First-principles data

Compound & Space group & System & Functional & Remark & Result \\
\hline
elementary step CCHCHCHC* → CCHCHCC* + H* on NiAl(110) (Al/Ni termination, O precoverage 8.5 nm⁻²) & - & 0.94 nm² cell & harmonic transition-state theory on r2SCAN+rVV10//rev-vdW-DF2 & the same calculation in rev-vdW-DF2 missed its lab check on clean surfaces' barriers; the layer rearranges into a higher form than its reference, and a lower one may exist; the surface itself rearranges & log₁₀ of the forward rate constant k$_f$ (s⁻¹) at 200 °C -13.0; log₁₀ of the forward rate constant k$_f$ (s⁻¹) at 300 °C -8.3; log₁₀ of the forward rate constant k$_f$ (s⁻¹) at 400 °C -5.1; log10 of the reverse rate constant in s⁻¹ at 300 °C, per site at unit coverages 1.0 \\
bare, unpassivated (0001) surface of the α polymorph of Al$_2$O$_3$ & - & reacted InMe3 (split into CH3In (on O) and 2 × CH3 (on Al)), coverage 0.73 per nm² & r2SCAN on r2SCAN+rVV10 geometries & other products may be lower & adsorption-induced vacuum level shift ΔE$_{vac}$ (relative to the surface without adsorbate) 0.14 eV \\
uncovered (111) face of copper & - & C atom (bonded to H and 2 N; C-N 1.32 to 1.34 Å) of intact adsorbed 1,2,4-triazole, coverage 1.14 per nm² & r2SCAN ΔSCF on r2SCAN+rVV10 geometries & its lab check passed, but had no case like this; a charge-transfer final state, so the main line may lie higher & Fermi-referenced C 1s XPS binding energy calibrated to a single measured peak 286.56 eV \\
(31$\bar{4}$1) twin boundary of WC-structured TaN & - & - & DFT-PBEsol & not checked against measurements & specific grain boundary energy 3.202 J m⁻² \\
Ru(0001) surface with a 1/4 ML p(2×2) oxygen adlayer in hcp hollow sites & - & Cl atom (in Cl2Si; bonded to Si) of reacted SiHCl3 (split into Cl2Si (on O and Ru), H (on Ru) and Cl (on Ru)), coverage 0.99 per nm² & RPBE ΔSCF on r2SCAN+rVV10 geometries & its lab check passed, but had no case like this; other products may be lower & Fermi-referenced Cl 2p3/2 XPS binding energy calibrated to a single measured peak 198.80 eV \\
Ca$_3$Au$_4$ & R$\bar{3}$ & r2SCAN structure & hybrid DFT (HSE06) & - & resistivity–mean free path product for transport along a, constant-λ approximation 24.4 ×10⁻¹⁶ Ω m²; ρ₀λ product along c (constant mean free path approximation) 21.3 ×10⁻¹⁶ Ω m²; ρ$_{0λ}$ from the directionally averaged conductivity in the constant-mean-free-path approximation 23.3 ×10⁻¹⁶ Ω m² \\
gaseous GaCl3(CO)⁺ & - & doublet, cation of: carbonyltrichlorogallium & ωB97X-D3(BJ) & - & shortest center-to-ligand Ga-Cl distance 2.065 Å; longest Ga–Cl distance from the central atom to a ligand 2.199 Å; gallium–carbon distance 2.195 Å; smallest angle between Ga–C and Ga–Cl bonds at the same Ga atom 101 °; widest C–Ga–Cl angle 106 °; narrowest Cl–Ga–Cl angle 75 ° \\
LuPt & Pnma & r2SCAN structure, axes b < c < a & PBEsol + Boltzmann transport with a constant mean free path & not checked against measurements & Δρ$_⊥$/ρ$_0$ (orbital, averaged over three axes, Bλ = 100 T·nm) 1.9 %; Δρ$_⊥$/ρ$_0$ (orbital, averaged over three axes, Bλ = 1000 T·nm) 48 %; longitudinal orbital magnetoresistance Δρ/ρ at Bℓ = 100 T nm, averaged over three axes 1.1 %; longitudinal orbital magnetoresistance Δρ/ρ at Bℓ = 1000 T nm, averaged over three axes 23 % \\
gaseous RhF5 & - & name: rhodium pentafluoride & ωB97M-V//ωB97X-D3(BJ) & - & F 2p character of the vertically ionized orbital 54 %; Rh 4d character of the vertically ionized orbital 45 %; RMS radius of the orbital vacated by vertical ionization 1.5 Å \\
AlH(N(CH3)3) adsorbed on Rh(111) & - & - & RPBE//rev-vdW-DF2 & the same calculation in rev-vdW-DF2 missed its lab check & E$_{form}$ using solid Al and CH$_4$, NH$_3$ and H$_2$ gases as references 1.12 eV \\
C impurity in the Σ5 (001) twist GB of bcc Mo & - & one solute atom per 0.99 nm² & DFT (r2SCAN) & not checked against measurements & E(solute at its most stable site on either fracture surface) − E(solute on an interstitial site in bulk Mo) -2.77 eV \\
gas-phase dissociative electron attachment e⁻ + SnEt → Sn + C2H5⁻ & - & - & ωB97M-V//ωB97X-D3(BJ) & not checked against measurements; an atom's spin-orbit lowering may be too small & thermochemical onset at 0 K 2.28 eV \\
titanium mononitride & Fm$\bar{3}$m & in biaxial tension in (110), equal strains in the plane, free along its normal & DFT-PBEsol & not checked against measurements; in r2SCAN an instability sets in before the peak & ideal biaxial strength (first maximum of the true stress) 60.6 GPa; engineering strain at the ideal biaxial strength 22 % \\
IGZO & P2/m & H$_\text{i}$–V$_\text{Ga}$ complex, Ga and Zn ordered in rows, charge -2, atom: Zn with 5 O at 1.96 to 2.09 Å, 3.0 Å from the defect & HSE06 ΔSCF on r2SCAN geometries & such values missed their lab check, which had only other elements & Zn 2p core-electron binding energy shift (ΔCEBE) relative to the pristine lattice -1.08 eV \\
amorphous In-Ga-Zn oxide (In:Ga:Zn = 3:2:1) & - & O atom (bonded to 2 In and 1 Ga; 3.40 Å from the defect) at an O vacancy (charge +2; the missing O was bonded to 2 In and 1 Ga; nearest metals In at 2.0 Å, In at 2.4 Å, Ga at 2.6 Å, Ga at 3.0 Å and Ga at 3.4 Å) & LAK on r2SCAN geometries & such values missed their lab check; a learned potential made the glass & nuclear quadrupole coupling constant C_Q of ¹⁷O 5.26 MHz \\
C/O co-substituted wurtzite-type Al$_{0.67}$Sc$_{0.33}$N with anion fractions x_C = 4.17% and x_O = 4.17% & - & stress-free, one quasi-random Al32Sc16C2N44O2 cell & DFT (LDA) & the same calculation in r2SCAN+rVV10 missed its lab check & electromechanical coupling coefficient k_t² 25.5 % \\
amorphous In-Ga-Zn-O (In:Ga:Zn = 2:2:1) & - & Ga atom (bonded to 5 O at 1.84 to 2.16 Å), defect-free, quenched sample 7 & HSE06 on r2SCAN geometries & such values missed their lab check; a learned potential made the glass & C_Q(⁷¹Ga) 14.0 MHz \\
gaseous CFCl2I⁻ & - & doublet, anion of: dichlorofluoroiodomethane & ωB97X-D3(BJ) & - & Hirshfeld atomic charge of C -0.04 e; Hirshfeld atomic charge of F -0.12 e; Hirshfeld charge on each Cl atom -0.13 e; Hirshfeld atomic charge of I -0.58 e; Hirshfeld atomic spin population of carbon 0.42; Hirshfeld atomic spin population of fluorine 0.04 \\
amorphous In-Zn oxide (In:Zn = 5:1) & - & In atom (bonded to 6 O; 3.72 Å from the defect) at interstitial H (charge -1; as H on metal; nearest metals In at 1.9 Å, In at 1.9 Å, Zn at 2.8 Å, Zn at 2.9 Å and In at 3.1 Å) & HSE06 on r2SCAN geometries & such values missed their lab check, which had only other elements; a learned potential made the glass; usually not the lowest form at this charge; includes a lasting rearrangement of the glass & ¹¹⁵In quadrupolar coupling constant C_Q 203 MHz \\
amorphous In-Ga oxide (In:Ga = 2:1) & - & O atom (bonded to 3 In at 2.09 to 2.17 Å), defect-free, quenched sample 1 & DFT (r2SCAN) & such values missed their lab check; a learned potential made the glass & nuclear quadrupole coupling constant C_Q of ¹⁷O 3.80 MHz; electric-field-gradient (EFG) asymmetry η 0.23 \\
gas-phase dissociation SiCpH3 → SiCpH2 + H & - & - & r2SCAN-D4//ωB97X-D3(BJ) & not checked against measurements & bond dissociation energy at 0 K 3.68 eV \\
initially bare amorphous HfO$_2$ slab with 5.0 O/nm² removed and 2 F added in place of each & - & removal of one surface atom as HfF4(g), 1.20 nm² cell & rev-vdW-DF2//r2SCAN+rVV10 & not checked against measurements; a rebuilt layer, which a real surface needn't reach; an upper bound; one patch of a glass that a learned potential made & minimum removal energy over the sites sampled, any ligands coming from the surface 2.84 eV \\
Al(CH$_3$O)(CH$_3$)$_2$* dissociation to Al(CH$_3$O)(CH$_3$)* + CH$_3$* on Al$_3$Ta(110)-Al & - & - & RPBE//rev-vdW-DF2 & this method puts whole depositions too far uphill & surface reaction energy ΔE, each adsorbate in its own cell 0.06 eV \\
amorphous HfO2 on amorphous SiO2 & - & O atom (bonded to 3 Hf at 2.04 to 2.09 Å; 2.2 Å from the defect's centre; 5.2 Å into the amorphous HfO2 from the interface) at an O vacancy (charge +1; spin moment 1 μB; 5.5 Å into the amorphous HfO2 from the interface) in a stack & PBEsol ΔSCF on HSE06 geometries & atoms' shifts narrowly missed their lab check; one small model of the interface; the mean of any spin-split line & O 1s core-level shift relative to the same atom in the defect-free structure 0.30 eV \\